Calculated properties

SnPbO2 [Pm], 1/1 SL by r2SCAN+rVV10 => average distance from Sn to its 3 nearest neighbors 2.134 angstrom, average distance from Pb to its 3 nearest neighbors 2.308 angstrom